First-principles data

At the r²SCAN level, LiYZrO4 (Cmc21) shows a cell volume per atom of 11.8 A^3/atom. According to HSE, Tl₂AgSbS₄ (#15) has a computed VBM–CBM gap of 2.40 eV. At the r²SCAN level, Ba₂GaSi₃ (#155) shows a net spin moment of 0.00 μB per atom. According to vdW-DF-cx, LaRuI (P-3m1) has an enthalpy of formation of -0.74 eV atom⁻¹. At the r2SCAN+U level, VF₃ (#167) shows a theoretical density of 3.56 g/cm³ and an energy above the convex hull of competing phases of -127 meV atom⁻¹. Experimentally, VF3 (R-3c) has a density of 3.3628 g/cm³ (powder, 292 K, printed as specific gravity). At the r2SCAN+U level, KVF₄ (#62) shows an enthalpy of formation of -3.22 eV atom⁻¹. At the r2SCAN+rVV10 level, RbNiBr3 (P63/mmc) shows a theoretical density of 4.53 g/cm³, an energy above the convex hull of competing phases of -22 meV atom⁻¹ and a cohesive energy of 3.27 eV atom⁻¹. According to r²SCAN, GdGa (Cmcm) has a shear modulus of 40.6 GPa and a Young's modulus of elasticity of 101 GPa. At the r2SCAN+U level, Be3Co2O5 (Cc) shows a max. atomic moment of 2.44 Bohr magnetons, a net magnetization of 0.00 T and a magnetic energy difference ΔE = E_other − EFM (lowest-energy other order) of -22.6 meV per magnetic atom. At the r2SCAN+rVV10 level, Mg₂ThBr₆ (#156) shows a computed VBM–CBM gap of 0.28 eV. According to r²SCAN, Na₅Cd₄Pb₁₁ (#123) has a theoretical density of 8.60 g/cm³, an energy above the convex hull of competing phases of 18 meV atom⁻¹, a cohesive energy of 2.17 eV atom⁻¹ and a density of states at the Fermi energy of 0.40 per eV per atom. According to r2SCAN+D4, Sb2OS2 (P-1) has a theoretical density of 5.05 g/cm³ and an energy above the convex hull of competing phases of 48 meV atom⁻¹. When Sb2OS2 (kermesite, P-1) is measured, the density is 4.68 g/cm³ (specific gravity). According to r2SCAN+U, Na₂Co₅I₁₂ (#10) has a cell volume per atom of 35.0 A^3/atom. At the r²SCAN level, FeSiN2 (Pna21) shows an enthalpy of formation of -0.73 eV atom⁻¹. According to r2SCAN+rVV10, Cu2O(SeO4) (C2/m) has a computed VBM–CBM gap of 0.59 eV. According to HSEsol, NaInTe2 (I4/mcm) has a computed smallest valence-to-conduction band separation at the same k-point of 1.54 eV, a theoretical density of 5.39 g/cm³ and an energy above the convex hull of competing phases of -38 meV atom⁻¹. According to GGA-PBEsol, CsZr₂V₃O₁₂ (#167) has a computed VBM–CBM gap of 2.89 eV. At the PBEsol+DMFT at 600 K, paramagnetic level, Tl₃CrTe₃ (#176) (double counting: following, kelvin: 600) shows a computed paramagnetic-phase band gap from dynamical mean-field theory of 0.3 eV, a DMFT long-time local moment along one axis in the paramagnetic state, maximum over sites of 3.4 Bohr magnetons and a maximum root-mean-square z component of the instantaneous local moment in DMFT of 3.62 Bohr magnetons. According to r²SCAN, Co₂PtZn₂ (#139) has a cell volume per atom of 12.7 A^3/atom. According to r²SCAN, Mn4Co2GaAl (P1) has a max. atomic moment of 3.50 Bohr magnetons, a net magnetization of 1.87 T and a magnitude of the spin polarization at the Fermi level of 26 %. According to r2SCAN+rVV10, AcPdBi (#216) has a net spin moment of 0.00 μB per atom. At the r2SCAN+rVV10 level, BiIr₂AsS₂ (#4) shows a net spin moment of 0.00 μB per atom. According to r²SCAN, Co₂NiPt (#82) has a max. atomic moment of 2.06 Bohr magnetons, a net magnetization of 1.20 T, a magnitude of the spin polarization at the Fermi level of 72 % and a magnetic energy difference ΔE = E_other − EFM (lowest-energy other order) of 89 meV per magnetic atom. According to GGA-PBE, Mg₂As₂O₅ (#15) has an enthalpy of formation of -1.87 eV atom⁻¹.